First-principles data

We ran r2SCAN meta-GGA on AgNi2Cl7 in No. 13 and found that its volumetric mass density is 3.03 g cm⁻³, its E_compound − E_competing phases is 72 meV/atom and its atomization energy per atom is 2.87 eV per atom.
We ran DFT (PBE) on TaOCl2 in No. 12 and found that its volumetric mass density is 4.62 g cm⁻³ and its atomization energy per atom is 5.42 eV per atom.
We ran r2SCAN meta-GGA on ScCoGe in No. 62 and found that its volumetric mass density is 6.34 g cm⁻³, its E_compound − E_competing phases is -54 meV/atom, its atomization energy per atom is 4.90 eV per atom and its total density of states (TDOS) at EF is 0.29 per eV per atom.
We ran r2SCAN meta-GGA on TiBeC in No. 129 and found that its volumetric mass density is 4.42 g cm⁻³, its E_compound − E_competing phases is 247 meV/atom, its atomization energy per atom is 5.80 eV per atom and its total density of states (TDOS) at EF is 0.23 per eV per atom.
When LiScGe2O6 in No. 31 is calculated with r2SCAN meta-GGA, the volumetric mass density is 5.25 g cm⁻³, the E_compound − E_competing phases is 82 meV/atom and the atomization energy per atom is 5.40 eV per atom.
When CaMgF4 in I41/a is calculated with DFT (PBE), the volumetric mass density is 2.99 g cm⁻³, the E_compound − E_competing phases is 43 meV/atom and the atomization energy per atom is 5.02 eV per atom.
We ran r²SCAN+U on Ce2UO6 in No. 71 and found that its volumetric mass density is 8.34 g cm⁻³, its E_compound − E_competing phases is 9 meV/atom and its total density of states (TDOS) at EF is 0.56 per eV per atom.
We ran r2SCAN meta-GGA on KNa4CuO3 in P4mm and found that its volumetric mass density is 2.86 g cm⁻³ and its E_compound − E_competing phases is 33 meV/atom.
We ran r2SCAN meta-GGA on CoBe3 in No. 156 and found that its volumetric mass density is 4.38 g cm⁻³, its E_compound − E_competing phases is 43 meV/atom, its atomization energy per atom is 4.21 eV per atom and its total density of states (TDOS) at EF is 0.38 per eV per atom.
When Rb4N5(N3)Br2 in No. 38 is calculated with r²SCAN+rVV10, the volumetric mass density is 3.34 g cm⁻³, the E_compound − E_competing phases is 79 meV/atom and the atomization energy per atom is 3.83 eV per atom.
We ran DFT (PBE) on V2Ru3Ge2 in No. 160 and found that its volumetric mass density is 8.85 g cm⁻³, its E_compound − E_competing phases is 23 meV/atom, its atomization energy per atom is 5.83 eV per atom and its total density of states (TDOS) at EF is 0.12 per eV per atom.
When KLiPtSe3 in No. 12 is calculated with vdW-DF-cx, the volumetric mass density is 5.03 g cm⁻³ and the E_compound − E_competing phases is 94 meV/atom.
When Cu4Al in P213 is calculated with r2SCAN meta-GGA, the volumetric mass density is 7.66 g cm⁻³, the E_compound − E_competing phases is 36 meV/atom, the atomization energy per atom is 3.96 eV per atom and the total density of states (TDOS) at EF is 0.26 per eV per atom.
When LiIrSn4 in I4/mcm is calculated with r2SCAN meta-GGA, the volumetric mass density is 8.96 g cm⁻³, the E_compound − E_competing phases is -23 meV/atom, the atomization energy per atom is 3.91 eV per atom and the total density of states (TDOS) at EF is 0.20 per eV per atom.
We ran r²SCAN+rVV10 on Li2Al2SeSCl4 in No. 3 and found that its volumetric mass density is 2.25 g cm⁻³ and its atomization energy per atom is 3.88 eV per atom.
We ran r2SCAN meta-GGA on BaCaTc2O6 in No. 140 and found that its volumetric mass density is 6.23 g cm⁻³, its E_compound − E_competing phases is 53 meV/atom and its atomization energy per atom is 5.74 eV per atom.
When Mn4CuZnAl2 in No. 123 is calculated with r2SCAN meta-GGA, the volumetric mass density is 5.97 g cm⁻³, the E_compound − E_competing phases is 64 meV/atom, the atomization energy per atom is 3.33 eV per atom and the total density of states (TDOS) at EF is 0.47 per eV per atom.
We ran DFT (PBE) on Pb3WO6 in No. 4 and found that its volumetric mass density is 9.15 g cm⁻³, its E_compound − E_competing phases is 65 meV/atom and its atomization energy per atom is 5.15 eV per atom.
We ran r²SCAN+U on KCrVF6 in No. 119 and found that its volumetric mass density is 3.22 g cm⁻³.
When MgPt2Zn in I4/mmm is calculated with r2SCAN meta-GGA, the volumetric mass density is 13.52 g cm⁻³, the atomization energy per atom is 4.42 eV per atom and the total density of states (TDOS) at EF is 0.22 per eV per atom.
When Ca2Pd3Ge in No. 166 is calculated with r2SCAN meta-GGA, the volumetric mass density is 6.99 g cm⁻³, the E_compound − E_competing phases is -24 meV/atom, the atomization energy per atom is 4.20 eV per atom and the total density of states (TDOS) at EF is 0.27 per eV per atom.
We ran r²SCAN+U on Bi2CoFeO6 in No. 8 and found that its volumetric mass density is 7.82 g cm⁻³ and its E_compound − E_competing phases is 29 meV/atom.
When PtO2 in C2/m is calculated with r2SCAN meta-GGA, the volumetric mass density is 11.25 g cm⁻³, the E_compound − E_competing phases is 28 meV/atom and the atomization energy per atom is 4.38 eV per atom. Measurements on PtO2 (phase not stated) find a density of 10200 kg/m³ (298 K).
When K2CuAuCl6 in P21/c is calculated with r²SCAN+rVV10, the volumetric mass density is 3.71 g cm⁻³, the E_compound − E_competing phases is 13 meV/atom and the atomization energy per atom is 3.08 eV per atom.
We ran r²SCAN+rVV10 on Sr3Fe2O5(OH)4 in No. 1 and found that its volumetric mass density is 4.87 g cm⁻³, its E_compound − E_competing phases is 73 meV/atom and its atomization energy per atom is 4.80 eV per atom.
We ran r2SCAN meta-GGA on Sc2FeSi2 in No. 12 and found that its volumetric mass density is 4.07 g cm⁻³, its E_compound − E_competing phases is -7 meV/atom and its total density of states (TDOS) at EF is 0.39 per eV per atom.
We ran DFT (PBEsol) on LaPt2Al in No. 63 and found that its volumetric mass density is 11.50 g cm⁻³ and its total density of states (TDOS) at EF is 0.47 per eV per atom.
We ran r2SCAN meta-GGA on Sr2CaMgSi2 in P21/m and found that its volumetric mass density is 2.94 g cm⁻³, its E_compound − E_competing phases is 19 meV/atom and its atomization energy per atom is 3.28 eV per atom.
We ran r²SCAN+rVV10 on IrSbP in No. 7 and found that its volumetric mass density is 10.34 g cm⁻³, its E_compound − E_competing phases is 86 meV/atom and its atomization energy per atom is 5.20 eV per atom.
We ran r²SCAN+U on MgMn2O4 in I41/amd and found that its volumetric mass density is 4.30 g cm⁻³ and its E_compound − E_competing phases is -8 meV/atom.
When DyRhSi in Pnma is calculated with DFT (PBE), the volumetric mass density is 8.99 g cm⁻³, the E_compound − E_competing phases is -12 meV/atom and the total density of states (TDOS) at EF is 0.49 per eV per atom.
When Zr2NiSi2 in C2/m is calculated with r2SCAN meta-GGA, the volumetric mass density is 6.17 g cm⁻³, the E_compound − E_competing phases is -4 meV/atom, the atomization energy per atom is 6.04 eV per atom and the total density of states (TDOS) at EF is 0.63 per eV per atom.